Task: estimate the r2SCAN result for neutral V_{Zr} (12-fold site) in Zr4MoIn3 (P4/mmm, No. 123) (supercell size: 32 atoms).
Answer: density of states N(E) averaged over approximately E_F ± 0.4 eV 0.547 states/eV per atom

Task: estimate the HSE06 result for a neutral Mg-on-Pb antisite (site 1 of 3) in MgPb3S3Se (R3m) (32-atom cell, from the pure elements) (remark: doubtful: it includes the strain energy of another functional's geometry).
Answer: defect formation energy -1.50 eV